Formula & Symmetry & Case & Functional & Remark & ⁹³Nb HFC principal value (smallest in magnitude) [MHz] & Intermediate-magnitude principal value of the ⁹³Nb hyperfine tensor [MHz] & ⁹³Nb HFC principal value (largest in magnitude) [MHz] & Core-polarization contribution to the ⁹³Nb isotropic hyperfine coupling constant [MHz] \\
\hline
rutile O$_{2}$Sn & P4$_{2}$/mnm & Al–Nb complex (Al$_\text{Sn}$–Nb$_\text{Sn}$), charge +1, spin 1/2, about Cs symmetry, nucleus: Nb with 6 O at 1.89 to 2.08 Å, part of the defect, 4.69 Å from the atom with the most spin & HSE & transition-metal guests' couplings missed their lab check & 0.01 & -0.45 & -0.53 & 0.02 \\
m-HfO$_{2}$ & - & Ca–Nb complex (Ca$_\text{Hf}$–Nb$_\text{Hf}$), charge -2, spin 1/2, about C1 symmetry, nucleus: Nb with 7 O at 1.95 to 2.27 Å, part of the defect and with the most spin & HSE & transition-metal guests' couplings missed their lab check; much of the isotropic part may be the PAW potential's error; the PAW potential put a test molecule's isotropic part far off; the orbital term is left out, and may be large & -112 & -205 & -463 & -48.2 \\